Sn migration by the interstitial mechanism in TiSi in Pnma (axes b < c < a) was studied in r²SCAN, where its Bader charge on Sn at the saddle point equals -0.88 e, its local magnetic moment on Sn in the transition state equals 0 μB, its relaxation volume ΔV_rel at the transition state equals 33.0 Å^3, its shortest Sn-Si interatomic distance at the saddle point equals 2.41 Å and its shortest Sn-Ti interatomic distance at the saddle point equals 2.41 Å.
Within r²SCAN, a Ga atom (bonded to 4 O at 1.82 to 1.86 Å) in a-In–Ga–Zn–O with cation ratio In:Ga:Zn = 3:1:1 (no defects, quench #8) (remark: such values missed their lab check; a learned potential made the glass) is found to have a ⁷¹Ga QCC (C_Q) of 14.8 MHz and an EFG asymmetry parameter η of 0.74.
Ru in Fm-3m (in tension along [210], other stresses relaxed) was studied in r²SCAN, where its elastic strain energy per atom under a tensile strain of 1% equals 1.7 meV per atom, its elastic strain energy per atom under a tensile strain of 2.5% equals 10.6 meV per atom and its elastic strain energy per atom under a tensile strain of 5% equals 40.7 meV per atom.
Within optB88-vdW on rev-vdW-DF2 geometries, an ordered monolayer of the thiol C6HF5S (R-SH → RS* + ½ H2, R = pentafluorophenyl) on bare Ir(111) (3.14 molecules per nm², 2 per cell) (remark: not checked against measurements; a thicker slab probably binds a little more strongly; a ring has leant over, and binds through its carbons) is found to have a ΔE_rxn per molecule (vs uncoated surface + gas, negative if favourable) of -1.92 eV.
Within r²SCAN+rVV10 with HSE06 band edges, Y on Sb's site in stibnite Sb2S3 in Pnma (on the 4c site with 5 S neighbours at a mean 2.70 Å) (remark: unreliable, as a larger cell changes the relaxation energy greatly) is found to have an E_rel (h⁺ capture at q = -2) of 0.46 eV and an average phonon energy ⟨ħω⟩ for hole trapping at a defect of charge -2 of 15 meV.
Within rev-vdW-DF2, the elementary step AlCl3F* → AlCl3* + F* at the Al/Ru-terminated (110) surface of RuAl (remark: this method missed its lab check; DFT didn't follow the whole path) is found to have a reaction barrier measured from the adsorbed reactant of 0.75 eV.
Within DD-r²SCAN, Ti on B's site in BN in F-43m (net spin 0 μB at charge +1 and 1 μB at charge 0) (remark: such values missed their lab check) is found to have a vertical transition energy for radiative electron capture, initial charge state +1 of 2.54 eV, a vertical excitation energy from the defect level to the CBM, initial charge state 0 of 3.64 eV, a vertical emission energy for radiative hole capture at charge state 0 of 3.04 eV and a vertical optical ionization energy, hole to the valence band, initial charge state +1 of 4.14 eV.
Within PBEsol on HSE06 geometries, a Bi_Ga center in beta-Ga2O3 (charge +1, spin 1/2, on the Ga site with 6 O at a mean 2.00 Å, about Cs symmetry, nucleus: O with 3 Ga at 1.89 to 2.13 Å and 1 Bi at 2.20 Å, 2.2 Å from the atom with the most spin) (remark: the sign means little, as η is near 1) is found to have a ¹⁷O quadrupole coupling constant of -1.77 MHz.
Within RPBE//rev-vdW-DF2, CH3C(CH2)(CH3)NH2_ads on platinum (111) (remark: the same calculation in rev-vdW-DF2 missed its lab check) is found to have an E_form (ref. CH4(g), NH3(g), H2(g)) of 3.45 eV.
Within rev-vdW-DF2, an ordered monolayer of the thiol C11H24S (R-SH → RS* + ½ H2, R = undecyl) on bare Ni(111) substrate (packing density 5.5 molecules/nm², 2 per supercell) (remark: this kind of calculation missed its lab check; such tilts were far too large) is found to have a mean θ_tilt (tail axis to surface normal) of 20.5 °.
the encounter complex in the gas-phase protolytic reaction of ReCl5 with N2H4 yielding Re(NH2NH)Cl4 and HCl (spin triplet) was studied in ωB97X-V, where its hydrogen–chlorine distance for the bond that the reaction forms equals 2.58 Å and its H-Cl MBO (bond formed on reaction) equals 0.00.
interstitial H near the interface of Al2O3 on cation-terminated In0.5Ga0.5As(001) (4.3 Å into the In0.5Ga0.5As from interface 1, the upper cation-terminated (001) face of In0.5Ga0.5As against Al2O3, bonded to 1 As at charge +1, bonded to 1 Ga at charge -1) was studied in r²SCAN (remark: one site in one model; its depth differs with its charge; the same calculation in HSE06 missed its lab check), where its spacing of the (q/q−1) and (q+1/q) charge transition levels, U_eff = ε(q/q−1) − ε(q+1/q), at q = 0 equals -0.62 eV.
the Au_6 cluster on α-cristobalite SiO2(101) (2.4 OSiMe3/nm², 2.4 OH/nm²) (unreacted adsorbed state) was studied in rev-vdW-DF2 (remark: the same calculation in r2SCAN+rVV10 missed its lab check; may include a change of the surface itself; an atom lies within the surface; the flat form may be barely stable, or a saddle; the flat form isn't level), where its heaped or upright minus flat-lying energy difference equals -0.60 eV.
The ligand transfer F* + HCOOH → HCOO* + HF, which hands HCOO to a top Zn atom (originally bonded to 5 F) on ZnF2(110) surface (1.65 nm² slab cell) was studied in ωB97M-V//r²SCAN+rVV10 (remark: r2SCAN+rVV10 missed its lab check on barriers), where its E(TS) − E(adsorbed state) equals 0.89 eV, its E_TS relative to the separated reactants equals -0.45 eV and its activation energy of the reverse reaction, measured from the adsorbed products equals 0.35 eV.
Ti_Mg–V_Mg in MgO in Fm-3m (charge -1, spin 1/2, about Cs symmetry, nucleus: Mg with 6 O at 2.09 to 2.12 Å, 3.04 Å from the atom with the most spin, mean of 2 alike) was studied in HSE, where its ²⁵Mg nuclear quadrupole coupling constant equals -1.00 MHz, its EFG asymmetry parameter η equals 0.66 and its net spin within the atom's Voronoi cell equals 0.001 electrons.
O-substituted AlAs (F-43m, As-site dopant fraction 6.25%, dopant concentration 1.4×10²¹ cm⁻³) (neutral impurities periodically arranged on sites of 3m symmetry, undoped crystal's r2SCAN cell dimensions, no spin-orbit interaction) was studied in LAK on r²SCAN geometries (remark: not checked against measurements; other states lie between the host-like edges), where its computed doping-induced change in the separation of the host-like conduction and valence band edges equals 0.146 eV.